First-principles data

crystal & space group & method & remark & net magnetic moment μ [μ_B/atom] \\
\hline
CuSe2 & Pa-3 & r2SCAN & - & 0.00 \\
Li2AgPS4 & I-42m & r2SCAN & - & 0.00 \\
VCr4Al2C3 & R-3m & r2SCAN & - & 0.52 \\
Li4Zn3Pb & I-42d & r2SCAN & - & 0.00 \\
monoclinic Na2CO3 & - & r2SCAN & - & 0.00 \\
VOF & Pmmn & r2SCAN+rVV10 & - & 0.00 \\
CrHfF6 & P-1 & r2SCAN+U & the magnetic order is undecided & 0.00 \\
AgSn & P63/mmc & r2SCAN & - & 0.00 \\